At the r2SCAN level, a Ga atom (with a share of the trapped electrons; neighbours O at 1.80, 1.92 and 2.10 Å; nearest metal Ga at 2.45 Å; 1.82 Å from the defect) at an O vacancy holding one H (charge -1; as H on metal; the missing O was bonded to 1 In and 2 Ga; nearest metals Ga at 1.3 Å, Ga at 1.8 Å, In at 2.4 Å, Ga at 3.1 Å and Ga at 3.6 Å) in amorphous indium-gallium oxide (1:5 In:Ga) (remark: a learned potential made the glass; the structure isn't a minimum in HSE06; it may ionize in a larger cell; metals trap two of the electrons, and in HSE06 such forms are almost never as stable as charge +1) shows a sphere-projected s population difference for the same atom (defective minus defect-free) of 0.17.

At the optB88-vdW//rev-vdW-DF2 level, the dissociation of adsorbed Co(CO)3(NO) into adsorbed Co(CO)3 and NO on mixed Co/Si-terminated CoSi(100) precovered with 20.5 cobalt atoms per nm² (supercell area of 1.17 nm²) (remark: the same calculation in rev-vdW-DF2 missed its lab check on clean surfaces' barriers; an adsorbed state may be short-lived; it may split as it lands) shows an energy barrier for the surface reaction from the adsorbed initial state of 0.21 eV.

At the r2SCAN ΔSCF level, Cu on Si's site in zinc-blende SiGe (F-43m) (an ordered alloy, charge -1, atom: Si with 4 Ge at 2.37 to 2.41 Å, 3.9 Å from the defect) (remark: such values missed their lab check; the ground state's spin is unsure; one k-point can split like atoms by about 0.3 eV; the frozen core may make Si's shifts 10 to 20% too large) shows a Si 2p binding energy shift with respect to the pristine bulk of -0.45 eV, an initial-state contribution to the Si 2p core-level shift relative to the perfect crystal of -0.44 eV and a ΔEB(Si 2p) due to final-state effects (vs. the pristine host) of -0.01 eV.

According to optB88-vdW//rev-vdW-DF2, atomic H adsorbed on Ni/Si-terminated NiSi(111) precovered with 1.3 iPr-amd per nm² (1.54 nm² cell, iPr-amd: N,N'-diisopropylacetamidinate) (remark: the same calculation in rev-vdW-DF2 missed its lab check on clean surfaces) has a formation energy E_f with respect to gaseous H2 of -0.58 eV.

According to HSE06 on r2SCAN geometries, an O atom (bonded to 1 Ga and 3 Zn; 2.52 Å from the defect) at an O vacancy (charge +2; the missing O was bonded to 1 Ga and 3 Zn; nearest metals Ga at 2.1 Å, Zn at 2.2 Å, Zn at 2.3 Å, Zn at 2.4 Å and Zn at 3.7 Å) in amorphous Ga-Zn oxide (Ga:Zn = 1:1) (remark: such values missed their lab check; a learned potential made the glass) has an oxygen-17 quadrupolar coupling C_Q of 2.22 MHz.

According to rev-vdW-DF2, HI(ads) on Pt(111) (remark: this method missed its lab check on binding energies; some starts fell apart, so it may be short-lived) has an adsorption free energy in the harmonic approximation at 200 °C and 10 Pa of 0.32 eV, an adsorption free energy in the harmonic approximation at 300 °C and 10 Pa of 0.53 eV and an adsorption free energy in the harmonic approximation at 400 °C and 10 Pa of 0.74 eV.

According to r2SCAN+rVV10 on rescaled rev-vdW-DF2 geometries, substitutional Ti at the Co site 3.8 Å below the Co/Si-terminated CoSi2(110) surface (Ti moves off-site on relaxation) (remark: the same calculation in rev-vdW-DF2 missed its lab check on pure metals; metastable, as the impurity lies lower away from the site) has a formation energy of substitutional Ti on the Co site, referenced to solid Ti and ferromagnetic solid Co of 1.93 eV.

At the RPBE ΔSCF on r2SCAN+rVV10 geometries level, a surface Co atom (bonded to 9 Co, and to Cl and Ge of the adsorbate; 0.1 Å above the adsorbate-free surface's top heavy atom; one of 2 alike) beside reacted GeCl4 (split into Ge (on Co) and 4 × Cl (on Co)) on clean Co(0001) (at a coverage of 1.19/nm²) (remark: its lab check passed, but had no case like this; other products may be lower; about the mean of a spin-split line) shows a Co 2p3/2 binding energy shift relative to the substrate peak of -0.19 eV.

At the HSE06 level, an aluminum atom occupying a titanium lattice site adjacent to a magnesium atom occupying a titanium lattice site (Al_Ti–Mg_Ti) in rutile TiO2 (charge 0, spin 1/2, about C1 symmetry, nucleus: Al with 6 O at 1.77 to 2.04 Å, part of the defect, 2.04 Å from the atom with the most spin) (remark: a lower, rearranged state exists; the isotropic part lacks core polarization) shows a ²⁷Al principal hyperfine constant Aii (smallest in magnitude) of -6.45 MHz, a principal ²⁷Al hyperfine coupling of second-largest magnitude of -9.75 MHz and a ²⁷Al principal hyperfine constant Aii (largest in magnitude) of -9.94 MHz.

At the PBEsol + non-self-consistent spin-orbit coupling on rescaled r2SCAN geometries level, a self-supporting film (orientation (111), thickness 1.19 nm) of Au (No. 225) (5-atomic-layer slab, ordered F adsorption on the top side at a coverage of 6.8 × 10¹⁴ atoms/cm²) shows a DOS(EF) normalised by the number of atoms in the conductor of 0.310 states/(eV atom).

At the HSE06 level, Y on Hf's site next to interstitial Cu in monoclinic HfO2 (P21/c) (charge +1, spin 1/2, about C1 symmetry, nucleus: O with 1 Cu at 1.91 Å, 2 Hf at 2.10 to 2.18 Å and 1 Y at 2.26 Å, 1.91 Å from the atom with the most spin) shows a ¹⁷O A-tensor eigenvalue of smallest magnitude of -23.1 MHz, an oxygen-17 hyperfine interaction tensor eigenvalue with the middle absolute value of -23.3 MHz, a ¹⁷O HFC principal value Aii (greatest in magnitude) of -71.9 MHz and a core-polarisation term of the isotropic ¹⁷O HFCC of 12.9 MHz.

According to HSE06 on r2SCAN geometries, an O atom (bonded to 2 In, 1 Ga and 1 Zn; 3.09 Å from the defect) at an O vacancy with one H 2.7 Å away (charge -1; as H on metal; the missing O was bonded to 2 In and 1 Zn; the metals nearest to the vacant site are Zn at 1.7 Å, In at 1.7 Å, In at 2.3 Å, Zn at 3.2 Å and In at 3.3 Å) in amorphous InGaZnO4 of low density (5.53 g/cm³) (remark: such values missed their lab check; a learned potential made the glass; metals trap two of the electrons, and in HSE06 such forms are almost never as stable as charge +1) has an oxygen-17 quadrupolar coupling C_Q of -3.37 MHz.

At the RPBE on rescaled r2SCAN geometries level, helium trapped by the silicon vacancy in TiSi (No. 62) (3-fold Ti-coordinated He, E_f(V_Si) included, relative to He(g) and removed Si in its elemental phase) (remark: not checked against measurements) shows a solution energy without ZPE correction of 3.77 eV and an energy of solution corrected for zero-point vibrations using r2SCAN frequencies of 3.84 eV.

According to r2SCAN, amorphous Ga-Zn-O (Ga:Zn = 2:1) containing one interstitial N2 molecule (averaged over void-adjacent sites) (remark: a learned potential made the glass; not checked against measurements; a lower hop is often missed; one hop doesn't show how mobile it is) has an E_mig of the lowest-barrier single jump of N2 at q = 0 of 1.34 eV.

At the PBEsol on HSE06 geometries level, a magnesium atom occupying an aluminum lattice site adjacent to a silicon atom occupying an aluminum lattice site (Mg_Al–Si_Al) in wurtzite AlN (charge +1, spin 1/2, about C1 symmetry, nucleus: Al with 4 N at 1.87 to 1.91 Å, 1.91 Å from the atom with the most spin) (remark: the isotropic part lacks core polarization) shows an isotropic component of the aluminum-27 hyperfine interaction of -15.1 MHz and a ²⁷Al anisotropic hyperfine constant b (A∥ = a + 2b) of 0.45 MHz.

According to r2SCAN, an O atom (bonded to 3 In and 1 Zn; 3.24 Å from the defect) at interstitial H (charge -1; as a hydroxyl; nearest metals Zn at 2.4 Å, In at 2.7 Å, In at 3.1 Å, Ga at 3.1 Å and Ga at 3.2 Å) in amorphous InGaZnO_x (In/Ga/Zn molar ratio 4/1/1) (remark: not checked against measurements; a learned potential made the glass; it may ionize in a larger cell; metals trap two of the electrons, and in HSE06 such forms are almost never as stable as charge +1; includes a lasting rearrangement of the glass; without the cell's charged background, about 0.2 eV higher per unit of positive charge; with the core hole its sign may differ) has an initial-state O 1s core-level binding energy shift relative to the O average in the defect-free film of 0.09 eV and a defect-induced initial-state shift in the O 1s binding energy of the same atom of 0.20 eV.

At the rev-vdW-DF2//r2SCAN+rVV10 level, the reaction Hf(OiPr)2* + 2 F* → Hf vacancy + HfF2(OiPr)2(g) at a top Hf atom (originally bonded to 6 F) on HfF4(100) (1.52 nm² cell) (remark: not checked against measurements; a state may be metastable) shows a desorption energy of the etching product of 3.41 eV.

According to PBEsol, interstitial argon (Ar_i) diffusion in wurtzite BeO (path: the lowest for long-range travel, charge 0) (remark: a rival form or path lies close; not checked against measurements) has a lowest eigenvalue of the saddle-point elastic dipole tensor relative to the orientation-averaged ground state (positive for lattice expansion) of -21.8 eV, an intermediate principal value of the saddle-point elastic dipole tensor relative to the orientation-averaged ground state (positive = expansive) of 1.7 eV and a max. principal value of the migration dipole tensor, transition state minus orientational average of the ground state (> 0 for expansion) of 17.1 eV.

At the HISS level, P substituting for Si, plus added H, near the SiO2/Si(001) interface in structural model 3 (in the silicon, 0.3 Å away from interface 1) (remark: one site in one model; one charge is only metastable; the passivant doesn't stay bonded at the defect; the same calculation in HSE06 missed its lab check) shows a +2/+1 CTL with respect to the VBM of Si of -0.12 eV, a +2/0 CTL with respect to the VBM of Si of -0.37 eV and a +1/0 CTL with respect to the VBM of Si of -0.61 eV.

At the PBEsol level, the band of the antisymmetric Sn-O stretch of O bonded to Mo and three Sn (the higher in wavenumber of 2 such; one mode per cell) at the reacting site after the step MoO2Cl2 → MoO2Cl* + Cl* on bare rutile SnO2(110) (1.3 nm² cell) (remark: such values missed their lab check in r2SCAN+rVV10; the product may have lower forms; less sure, as it couples to atoms that were held) shows a ν̃_harm of 614 cm-1.

At the DD-r2SCAN level, an antimony atom occupying a lanthanum lattice site (Sb_La) in A-La2O3 (total magnetic moment 1 μB for q = -1 and 0 μB for q = -2, metastable configuration at q = -2) (remark: one charge is never the lowest (negative U); the host also self-traps holes; such values missed their lab check) shows a spectral width of the emission at T = 0 K (h⁺ capture, initial q = -2) of 0.45 eV.

At the PBEsol level, Sn diffusion along the Σ7 (21-30)[0001] symmetric tilt grain boundary in hcp Ru (remark: the same calculation in r2SCAN missed its lab check) shows a sum of migration energy along [0001] and any defect formation energy of 3.58 eV, a sum of migration energy along [4-510] and any defect formation energy of 4.67 eV, a minimum activation energy over directions, referenced to bulk diffusion of -1.48 eV and a ΔQ + E_seg for the direction of lowest activation energy, with ΔQ = Qgb − Q_bulk of -3.13 eV.

At the HSE06 ΔSCF on r2SCAN+rVV10 geometries level, a C atom (in a molecule with no bond to the surface; bonded to 2 H, C and Ru; one of 2 alike) of intact adsorbed (2,4-dimethylpentadienyl)(ethylcyclopentadienyl)ruthenium on hydroxylated (0001) surface of α-Al2O3 with a bridging OH density of 15.3 nm⁻² (at a coverage of 0.73/nm²) (remark: not checked against measurements) shows a core-level C 1s binding-energy shift (relative to C bonded to 2 H, C and Ru in gaseous Ru(EtCp)(dmpd)) of -1.04 eV.

At the LC-ωPBE-D3(BJ)/SMD//B3LYP-D4 level, the aqueous reaction S(O)2(OH)(OOH) + Si2H6 → H2SO4 + SiH2(OH)(SiH3) (undissociated molecules at 1 mol/L in pure water, no explicit solvent) (remark: checked against only a few measurements) shows a ΔG_rxn at 25 °C of -432.3 kJ/mol.

According to r2SCAN, an isolated Ag atom dissolved in a-SiOₓ of composition x = 1.5 (q = 0, average of the lowest-energy sites of the cells) (remark: the glass is a bond-switching model; charge or spin leaves the guest in some cells) has a net spin magnetization of 1 μ_B.

According to harmonic transition-state theory on r2SCAN+rVV10//rev-vdW-DF2, the reaction HCOOH* → HCO* + OH* on Rh(111) precovered with 1.3 hfac per nm² (1.57 nm² cell, hfac: hexafluoroacetylacetonate) (remark: the same calculation in rev-vdW-DF2 missed its lab check on clean surfaces' barriers; the barrier may be too high, as the path starts above the reactants' lowest state; any barrier to entering the layer is left out; the slab's lower magnetic state isn't used) has a log10(reaction probability per collision from the gas) at 300 °C, site blocking by the layer ignored of -0.1.

At the HSE06 level, Sn on In's site near the interface of amorphous Al2O3 on amorphous In3GaZn2O8 (6.6 Å into the amorphous In3GaZn2O8 from interface 1, at a site bonded to 6 O) (remark: one site in one model) shows a total spin moment in charge state +1 of 0.00 μ_B, a d(Sn–O), shortest bond of the Sn atom, q = +1 of 2.033 Å and an IAO-based partial atomic charge on Sn at total charge +1 of 1.71 e.

At the DLPNO-CCSD(T)/CBS//B3LYP-D4 plus ωB97M-V/SMD solvation level, the aqueous cleavage of the Si-C bond of Si(OH)3-CH3 (a cluster model of a low-k organosilicate) by HF (4 further explicit waters, etchant at 1 mol/L, associative path) (remark: this method missed its lab check) shows a Δ‡G at 25 °C (greatest increase from the reactants or any preceding local minimum) of 176.9 kJ/mol and a log10(k_Eyring/s⁻¹) per bond at 25 °C with 1 mol/L etchant of -18.2.

At the ωB97M-V//ωB97X-D3(BJ) level, the gas-phase ligand-exchange reaction MoO2Br2 + SiCl(CH3)3 → MoO2BrCl + SiBr(CH3)3 shows an Eckart tunneling correction factor for the highest transition state at 100 °C of 1, an Eckart tunneling correction factor for the highest transition state at 200 °C of 1, an Eckart tunneling correction factor for the highest transition state at 300 °C of 1 and an Eckart tunneling correction factor for the highest transition state at 400 °C of 1.

According to ωB97M-V/SMD//B3LYP-D4, the wet-etch step in which H3PO4(aq) cleaves the Ga-O bond of Ga(OH)2(H2O)-OZn(OH)(H2O)2 (a cluster standing in for IGZO, ITO or another oxide of In, Ga, Zn or Sn) (extra explicit H2O: 3, etchant: 1 mol/L, pathway: direct, no adduct) (remark: this method missed its lab check; another path, with a much lower barrier, may be taken instead; the metal has fewer neighbors than in many solids, so may react far more easily than its film; the metal may hold too few waters; ωB97M-V's barriers on metals are below measured ones; forms with a further bridge, which can be much lower, were left out) has a Δ‡G at 25 °C (greatest increase from the reactants or any preceding local minimum) of 39.5 kJ/mol and a log10(k_Eyring/s⁻¹) per bond at 25 °C with 1 mol/L etchant of 5.9.

According to r2SCAN, the Mn-H pair (Mn on Ir's site and interstitial H) in Ir (Fm-3m) (108-site supercell, 1.76 Å apart, sharing 3 host neighbours, H beside 3 Ir) (remark: not checked against measurements) has a pair binding energy (positive when binding is favorable) of 0.116 eV.

At the RPBE//rev-vdW-DF2 level, the reaction Ni(Me-amd)2* → Ni(CH3NC(CH3)NCH2)(Me-amd)* + H* on Al/Ni-terminated NiAl(110) precovered with 21.9 Ni per nm² (1.64 nm² cell, Me-amd: N,N'-dimethylacetamidinate) (remark: the program warned about an electronic state; the clean surface was searched harder than the layer; it binds differently on the clean surface) shows an ETS(covered) − ETS(clean), both relative to the gas phase of -1.04 eV.